Relaxed structures from a DFT study of interstitial H near the interface of nitrided SiO2 on the polar faces of 4H-SiC

They can include metastable forms and reference structures, such as a clean host or a free molecule. Learned potentials proposed many of the starting structures, and made any amorphous part.

A periodic cell (C166H7N26O124Si244, net moment 1 μB), relaxed in HSE06:
567
Lattice="10.6704 11.089 0 -11.524 11.089 0 -0.4669 -0.38 26.8402" pbc="T T T"
C -3.533 11.788 0.554
C 7.564 11.788 0.562
C 3.291 7.29 0.707
C 0.208 7.941 0.695
C -9.492 13.148 0.731
C 1.607 13.149 0.73
C 2.862 18.379 0.706
C -0.221 19.033 0.696
C -0.966 2.937 0.821
C -4.759 6.516 0.767
C -1.392 14.029 0.815
C -5.186 17.606 0.767
C 1.216 5.057 0.886
N -2.719 8.782 0.904
N 8.375 8.785 0.913
N -5.694 9.563 0.886
N 5.408 9.565 0.895
N -0.548 10.965 0.913
N 10.545 10.968 0.922
N -6.519 12.463 0.942
C 0.789 16.147 0.885
N -1.847 5.821 1.032
N -8.647 10.247 0.965
N 2.454 10.247 0.965
N 4.582 12.464 0.951
N -4.426 14.699 0.988
N 6.67 14.695 0.997
N -7.328 15.371 0.998
N 3.769 15.372 0.999
N -2.275 16.912 1.032
Si -6.071 7.853 1.305
Si 5.028 7.854 1.307
Si 1.994 8.548 1.35
Si -1.048 9.284 1.313
Si -3.993 10.001 1.263
Si 7.105 10.006 1.278
Si -1.787 12.222 1.316
Si 9.305 12.221 1.329
Si 1.565 19.637 1.35
Si -1.477 20.375 1.317
Si 0.767 3.33 1.445
Si 2.948 5.516 1.445
Si -3.049 7.074 1.421
Si -6.958 10.756 1.384
Si 4.141 10.757 1.387
Si -9.946 11.411 1.379
Si 1.154 11.411 1.377
Si -4.844 12.993 1.358
Si 6.257 12.99 1.372
Si -7.763 13.676 1.384
Si 3.335 13.677 1.386
Si 0.34 14.42 1.443
Si 2.52 16.605 1.444
Si -3.476 18.164 1.423
Si -2.32 4.134 1.454
Si -0.159 6.247 1.486
Si -2.747 15.224 1.452
Si -5.68 15.867 1.455
Si 5.417 15.865 1.457
Si -0.587 17.337 1.486
C -6.106 7.771 3.216
C 4.993 7.773 3.217
C 1.993 8.496 3.244
C -0.97 9.237 3.223
C -3.972 10.01 3.18
C 7.13 10.029 3.203
C -1.821 12.226 3.209
C 9.257 12.221 3.23
C -4.827 12.957 3.239
C 1.565 19.584 3.244
C -1.397 20.326 3.226
C 0.746 3.332 3.309
C -2.265 4.086 3.318
C 2.883 5.564 3.311
C -0.119 6.286 3.335
C -3.118 7.054 3.295
C -6.955 10.732 3.268
C 4.144 10.732 3.27
C -9.945 11.467 3.266
C 1.155 11.466 3.265
C 6.285 12.944 3.26
C -7.813 13.679 3.276
C 3.287 13.679 3.277
C 0.322 14.423 3.308
C -2.692 15.174 3.317
C -5.667 15.92 3.319
C 5.43 15.917 3.32
C 2.456 16.653 3.311
C -0.546 17.376 3.335
C -3.546 18.145 3.296
Si 0.3 1.603 3.898
Si 2.453 3.829 3.926
Si -0.549 4.56 3.935
Si -3.54 5.327 3.935
Si 4.583 6.064 3.919
Si 1.591 6.786 3.921
Si -1.408 7.539 3.917
Si -4.4 8.293 3.87
Si 6.699 8.298 3.874
Si -7.388 9.006 3.877
Si 3.709 9.005 3.878
Si 0.721 9.737 3.884
Si -2.267 10.494 3.852
Si 8.839 10.485 3.859
Si -5.236 11.232 3.886
Si 5.851 11.228 3.893
Si -8.236 11.957 3.905
Si 2.862 11.957 3.906
Si -0.121 12.694 3.894
Si -3.119 13.428 3.898
Si 7.981 13.44 3.904
Si -6.1 14.181 3.908
Si 5.001 14.177 3.912
Si 2.028 14.918 3.926
Si -0.977 15.648 3.934
Si -3.966 16.416 3.935
Si 4.156 17.151 3.919
Si 1.164 17.875 3.921
Si -1.835 18.626 3.918
Si 0.295 20.827 3.886
H -3.535 11.704 4.67
C 0.299 1.606 5.787
C 2.447 3.834 5.807
C -0.548 4.567 5.812
C -3.54 5.324 5.813
C 4.58 6.064 5.803
C 1.588 6.79 5.808
C -1.409 7.535 5.802
C -4.403 8.28 5.779
C 6.694 8.283 5.78
C -7.388 9.002 5.783
C 3.711 9.003 5.783
C 0.729 9.735 5.781
C -2.256 10.474 5.773
C 8.836 10.479 5.763
C -5.255 11.224 5.801
C 5.849 11.226 5.792
C -8.236 11.962 5.797
C 2.864 11.962 5.797
C -0.124 12.696 5.786
C -3.11 13.445 5.803
C 7.985 13.439 5.794
C -6.093 14.184 5.797
C 5.006 14.182 5.798
C 2.022 14.923 5.807
C -0.974 15.658 5.812
C -3.967 16.415 5.813
C 4.153 17.152 5.803
C 1.161 17.879 5.808
C -1.837 18.626 5.802
C 0.3 20.824 5.782
Si 0.736 3.334 6.414
Si -2.264 4.083 6.412
Si 2.876 5.563 6.421
Si -0.127 6.302 6.415
Si -3.118 7.049 6.423
Si -6.104 7.783 6.423
Si 4.995 7.784 6.424
Si 2.009 8.512 6.428
Si -0.972 9.25 6.42
Si -3.971 9.991 6.422
Si 7.129 9.998 6.412
Si -6.965 10.726 6.422
Si 4.142 10.728 6.418
Si -9.944 11.458 6.403
Si 1.156 11.458 6.403
Si -1.827 12.2 6.408
Si 9.263 12.197 6.399
Si 6.28 12.948 6.422
Si -4.822 12.953 6.431
Si -7.797 13.689 6.416
Si 3.302 13.688 6.417
Si 0.31 14.424 6.414
Si -2.689 15.181 6.415
Si -5.672 15.913 6.427
Si 5.425 15.912 6.427
Si 2.45 16.652 6.421
Si -0.554 17.393 6.415
Si -3.546 18.14 6.424
Si 1.58 19.601 6.428
Si -1.407 20.347 6.416
C -1.408 1.103 8.276
C 0.737 3.336 8.294
C -2.27 4.089 8.283
C -5.249 4.821 8.314
C 2.879 5.562 8.298
C -0.133 6.309 8.29
C -3.116 7.045 8.315
C -6.105 7.777 8.314
C 4.993 7.778 8.314
C -9.092 8.511 8.325
C 2.006 8.511 8.325
C -0.976 9.259 8.312
C -3.971 9.993 8.31
C 7.127 9.995 8.305
C -6.959 10.726 8.317
C 4.14 10.727 8.314
C -9.94 11.453 8.282
C 1.158 11.453 8.282
C -1.832 12.193 8.282
C -4.819 12.952 8.315
C 6.279 12.951 8.31
C -7.79 13.692 8.294
C 3.307 13.692 8.293
C 0.31 14.426 8.294
C -2.696 15.18 8.286
C -5.676 15.911 8.314
C 2.452 16.651 8.298
C -0.56 17.398 8.29
C -3.543 18.135 8.316
C -1.405 20.35 8.309
Si -1.004 2.837 8.866
Si -3.966 3.593 8.937
Si 1.165 5.096 8.89
Si -1.829 5.804 8.933
Si -4.825 6.546 8.945
Si -2.684 8.771 8.943
Si 5.421 9.495 8.947
Si -11.64 10.984 8.936
Si -0.541 10.983 8.938
Si -3.537 11.718 8.937
Si 7.56 11.718 8.935
Si -6.528 12.455 8.942
Si 4.571 12.455 8.94
Si -9.488 13.167 8.887
Si 1.609 13.167 8.887
Si -1.43 13.928 8.868
Si -4.393 14.683 8.939
Si -7.379 15.416 8.95
Si 3.718 15.416 8.95
Si 0.738 16.186 8.89
Si -2.255 16.896 8.935
Si -5.251 17.636 8.946
Si -3.111 19.862 8.941
Si -7.809 7.279 8.958
Si 3.289 7.279 8.958
Si 0.294 8.02 8.954
Si -5.678 9.494 8.95
Si -8.669 10.235 8.957
Si 2.431 10.235 8.956
Si -0.135 19.111 8.953
C -1.012 2.835 10.713
C 1.166 5.109 10.749
C -9.477 13.156 10.746
C 1.62 13.156 10.746
C -1.439 13.925 10.714
C 0.739 16.198 10.75
C -3.959 3.598 10.829
C -1.825 5.801 10.833
C -4.822 6.545 10.839
C -2.682 8.78 10.834
C -5.684 9.484 10.848
C 5.414 9.484 10.846
C -11.632 10.993 10.839
C -0.535 10.992 10.841
C -3.535 11.723 10.832
C 7.562 11.723 10.83
C -6.532 12.455 10.835
C 4.566 12.455 10.833
C -4.385 14.688 10.831
C -2.251 16.891 10.834
C -5.248 17.634 10.839
C -3.109 19.87 10.832
C -7.817 7.27 10.863
C 3.28 7.27 10.863
C 0.28 8.017 10.861
C -8.675 10.229 10.866
C 2.423 10.229 10.865
C -7.376 15.418 10.857
C 3.721 15.418 10.857
C -0.148 19.107 10.86
Si 0.732 3.335 11.14
Si 0.306 14.424 11.14
Si -1.388 1.145 11.434
Si -2.231 4.064 11.435
Si -3.106 7.048 11.434
Si -1.814 12.234 11.435
Si -4.824 12.963 11.439
Si 6.273 12.963 11.438
Si -2.658 15.154 11.437
Si -3.533 18.138 11.434
Si -5.232 4.823 11.477
Si 2.844 5.541 11.489
Si -0.121 6.276 11.488
Si -6.112 7.751 11.493
Si 4.986 7.752 11.492
Si -9.113 8.495 11.485
Si 1.985 8.495 11.485
Si -0.979 9.281 11.475
Si -3.978 10 11.453
Si 7.119 10.001 11.452
Si -6.958 10.726 11.461
Si 4.14 10.727 11.46
Si -9.935 11.485 11.502
Si 1.164 11.485 11.502
Si -7.82 13.69 11.461
Si 3.278 13.69 11.46
Si -5.659 15.912 11.478
Si 2.418 16.63 11.49
Si -0.547 17.366 11.488
Si -1.406 20.371 11.474
C 0.734 3.33 12.863
C 0.307 14.419 12.863
C -1.37 1.173 13.331
C -3.098 7.06 13.297
C -3.989 10.011 13.337
C 7.108 10.011 13.336
C -6.962 10.713 13.35
C 4.136 10.713 13.349
C -1.797 12.262 13.332
C -4.841 12.976 13.307
C 6.256 12.975 13.306
C -3.525 18.15 13.297
C -2.194 4.051 13.351
C -5.191 4.833 13.391
C 2.823 5.503 13.426
C -0.129 6.252 13.439
C -6.13 7.722 13.413
C 4.968 7.722 13.412
C -9.131 8.485 13.369
C 1.966 8.485 13.369
C -0.986 9.315 13.382
C -7.837 13.703 13.368
C 3.26 13.703 13.367
C -2.621 15.14 13.353
C -5.618 15.922 13.392
C 2.397 16.591 13.426
C -0.556 17.342 13.44
C -1.413 20.404 13.382
C -9.933 11.508 13.488
C 1.164 11.507 13.488
Si 0.357 1.842 13.886
Si -2.691 2.359 13.919
Si 2.209 3.737 13.879
Si -0.374 4.383 13.89
Si -3.431 5.333 13.918
Si -7.415 8.983 13.925
Si 3.682 8.983 13.925
Si -2.296 10.557 13.94
Si 8.801 10.557 13.94
Si -5.271 11.253 13.941
Si 5.827 11.253 13.94
Si -0.069 12.931 13.887
Si -3.118 13.448 13.92
Si 1.783 14.826 13.879
Si -0.8 15.472 13.891
Si -3.858 16.423 13.919
Si -1.42 7.585 13.952
Si -4.398 8.265 13.964
Si 6.699 8.266 13.964
Si -8.191 11.98 14.001
Si 2.907 11.98 14
Si -6.104 14.219 13.987
Si 4.994 14.218 13.986
Si -1.847 18.674 13.952
Si -6.546 5.962 14.052
Si 4.551 5.962 14.052
Si 1.565 6.733 14.08
Si -10.38 9.745 14.063
Si 0.717 9.745 14.063
Si 1.138 17.822 14.08
C 0.733 3.3 15.176
C 0.307 14.389 15.176
H -4.384 8.262 15.444
H 6.713 8.262 15.444
O -3.134 5.458 15.53
O -7.614 8.942 15.546
O 3.483 8.942 15.546
O -3.562 16.548 15.53
O -2.709 2.193 15.557
O -2.551 10.743 15.573
O 8.547 10.743 15.573
O -7.884 12.064 15.623
O 3.213 12.063 15.622
O -3.136 13.282 15.558
O 4.549 5.675 15.692
N -1.59 7.781 15.664
N -5.226 11.506 15.682
N 5.872 11.506 15.682
N -6.151 14.197 15.748
N 4.946 14.196 15.747
O 4.123 16.764 15.692
N -2.017 18.871 15.664
N 0.735 9.43 15.807
N 0.308 20.519 15.807
N 1.63 6.799 15.858
N 1.204 17.888 15.859
Si -3.605 11.848 16.184
Si 7.492 11.849 16.183
H 0.716 3.272 16.263
Si -8.97 8.441 16.282
Si 2.127 8.441 16.282
Si -6.469 12.56 16.285
Si 4.628 12.56 16.285
H 0.291 14.361 16.264
Si -2.104 6.325 16.425
Si -2.531 17.415 16.425
O -0.735 5.45 16.694
Si -0.617 8.78 16.691
Si -6.509 15.587 16.731
Si 4.588 15.586 16.73
O -1.161 16.539 16.693
Si -1.044 19.869 16.691
Si 0.61 6.263 17.175
Si 0.184 17.352 17.175
O -4.97 5.178 17.704
O -2.872 6.772 17.744
O 0.029 7.689 17.716
O -5.397 16.269 17.705
O -3.297 17.861 17.745
O -0.398 18.778 17.716
O -8.518 8.442 17.81
O 2.579 8.44 17.81
O -1.312 9.702 17.822
O -3.613 11.959 17.762
O 7.485 11.962 17.762
O -7.595 15.023 17.838
O 3.503 15.022 17.838
O -1.738 20.792 17.822
O -6.622 12.61 17.901
O 4.476 12.609 17.9
Si -4.215 6.347 18.52
Si -4.641 17.438 18.519
O 1.155 5.663 18.604
O 0.728 16.753 18.604
O -5.131 7.671 18.697
O 5.968 7.674 18.694
O 0.279 0.666 18.83
O -0.146 11.753 18.827
Si -7.526 13.676 18.751
Si 3.572 13.676 18.75
O -9.009 13.08 18.955
O 2.089 13.079 18.954
Si -1.08 10.48 19.213
Si -1.508 21.57 19.215
Si -8.634 8.861 19.348
Si 2.464 8.86 19.348
O -5.067 10.335 19.308
O 6.028 10.338 19.306
Si -3.902 11.467 19.262
Si 7.195 11.468 19.261
O -9.029 10.427 19.378
O 2.069 10.426 19.377
Si -9.803 11.837 19.567
Si 1.295 11.836 19.566
Si -5.563 8.838 19.734
Si 5.534 8.84 19.732
O -2.524 10.836 19.769
O 8.572 10.833 19.769
O -3.65 5.805 19.924
O -4.078 16.897 19.926
Si 0.682 6.38 20.023
O -7.153 8.777 19.972
O 3.945 8.776 19.971
Si 0.255 17.47 20.023
O -0.953 6.207 20.121
O 1.428 7.841 20.079
O -4.112 12.809 20.13
O 6.988 12.81 20.132
O -1.38 17.297 20.122
O 1 18.931 20.079
O -6.909 13.875 20.221
O 4.19 13.872 20.221
O -0.376 9.832 20.561
O -0.804 20.922 20.563
Si -2.289 5.506 20.747
Si -2.717 16.596 20.747
O -2.172 3.879 20.85
O -2.6 14.968 20.846
O -4.888 8.463 21.144
O 6.212 8.467 21.141
O -10.105 11.971 21.166
O 0.993 11.97 21.165
Si -3.182 2.7 21.33
Si -3.609 13.789 21.327
O 1.191 5.673 21.394
O 0.765 16.764 21.394
Si -6.397 13.697 21.74
Si 4.7 13.698 21.74
Si -10.887 10.698 21.829
Si 0.211 10.696 21.827
O -4.979 14.468 21.883
O 6.118 14.47 21.882
O -2.529 6.107 22.218
O -3.477 10.41 22.156
O 7.621 10.412 22.16
O -6.081 12.162 22.169
O 5.017 12.165 22.173
O -2.955 17.192 22.22
O -2.462 1.833 22.496
Si -4.481 9.205 22.501
Si 6.617 9.205 22.5
O -2.886 12.921 22.49
O -0.568 0.071 22.773
O -9.836 9.935 22.799
O 1.262 9.934 22.798
O -0.995 11.157 22.771
O -7.528 14.206 22.758
O 3.567 14.209 22.754
Si 1.294 5.778 22.998
Si -2.553 11.419 22.998
Si 8.544 11.421 23.003
Si 0.868 16.871 22.998
O -5.758 9.818 23.267
O 5.339 9.818 23.266
O -3.75 8.146 23.43
O 7.346 8.145 23.427
O 1.844 4.367 23.523
Si -3.362 6.596 23.49
O 2.336 6.917 23.462
Si -6.231 11.328 23.546
Si 4.867 11.327 23.549
O 1.415 15.458 23.525
Si -3.789 17.684 23.49
O 1.915 18.007 23.46
O -4.695 5.701 23.687
O -5.121 16.788 23.688
O -0.091 6.105 23.753
O -0.516 17.203 23.753
O -7.79 11.304 23.881
O 3.307 11.303 23.882
Si 3.19 3.663 24.034
Si 2.762 14.753 24.033
Si -9.06 10.366 24.16
Si 2.037 10.365 24.16
O -2.905 11.104 24.563
O 8.193 11.104 24.568
O -6.513 7.318 24.687
O 4.582 7.318 24.682
O 4.197 4.685 24.779
Si -5.805 5.866 24.837
Si 5.292 5.867 24.837
O -2.451 6.533 24.803
Si -8.107 7.527 24.798
Si 2.988 7.526 24.798
O -5.377 11.961 24.789
O 5.719 11.956 24.795
O 3.77 15.775 24.777
O -2.878 17.626 24.803
O -8.54 9.057 24.926
O 2.556 9.057 24.926
Si -0.969 6.045 25.11
O -10.006 11.233 25.132
O 1.091 11.233 25.131
O -8.877 13.635 25.072
O 2.222 13.635 25.07
Si -1.395 17.139 25.108
O -0.046 2.169 25.233
O -0.47 13.261 25.23
O -2.817 2.36 25.369
O -3.24 13.451 25.363
O -1.12 4.469 25.491
Si -3.915 11.954 25.518
Si 7.181 11.951 25.525
O -1.545 15.562 25.486
Si 1.432 1.661 25.693
Si 1.006 12.751 25.692
Si -1.358 2.91 25.845
Si -1.783 14.003 25.84
O 2.547 6.72 26.142
O -0.295 7.135 26.143
O 2.118 17.809 26.142
O -0.724 18.229 26.143
O -4.994 5.875 26.227
O -5.421 16.969 26.226
H 0.788 4.682 26.637
H 0.361 15.774 26.636
